DFT results

| crystal | case | theory | remark | result |
|---|---|---|---|---|
| amorphous InGaZnO4 (cooled at 270 K/ps) | H atom (neighbours Zn at 1.72 Å (which has 3 O), Zn at 1.73 Å (3 O); nearest O at 2.54 and 2.77 Å) at an O vacancy holding one H (charge 0; as H on metal; the missing O was bonded to 1 In, 1 Ga and 2 Zn; nearest metals Ga at 1.8 Å, Zn at 1.9 Å, Zn at 2.2 Å, In at 2.4 Å and Zn at 3.4 Å) | LAK on r2SCAN geometries | a learned potential made the glass; it may ionize in a larger cell; this form is never the stable one in HSE06 | net s spin on the atom (in its PAW sphere) 0.026 electrons |
| amorphous indium gallium zinc oxide with an atomic ratio of In:Ga:Zn = 5:1:6 | In atom (neighbours O at 2.03, 2.16, 2.17, 2.18, 2.25 and 2.36 Å; nearest metal In at 3.15 Å; 5.31 Å from the defect) at an O vacancy with one H 4.0 Å away (charge 0; as H on metal; the missing O was bonded to 4 Zn; the metals nearest to the vacant site are Zn at 1.7 Å, Zn at 1.9 Å, Zn at 2.0 Å, In at 2.5 Å and Zn at 3.2 Å) | r2SCAN meta-GGA | a learned potential made the glass; it may ionize in a larger cell; this form is never the stable one in HSE06 | net s spin on the atom (in its PAW sphere) 0.003 electrons; net p spin on the atom (in its PAW sphere) 0.002 electrons; net d spin on the atom (in its PAW sphere) 0.001 electrons |